Computed values

Within a mean-field microkinetic model on rev-vdW-DF2 (worse than guessing on published processes), Cu(acac)2-based thermal ALD of copper on copper (111) with (CH3)2NNH2 as the reactant gas (doses: 10 Pa for 2 s then 100 Pa for 10 s, with 5 s purges, acac: acetylacetonate) (remark: this model missed its lab check; the precursor already loosens a ligand as it lands; the model has no sink for the precursor's carbon, so any that stays limits growth; saturation is unsure, as dense layers rebuild the surface; no growth of Cu; that may be false, as this functional puts deposition too far uphill) is found to have a net Cu GPC at 100 °C of 0.012 atoms/nm² and a net Cu GPC at 200 °C of 0.00 atoms/nm².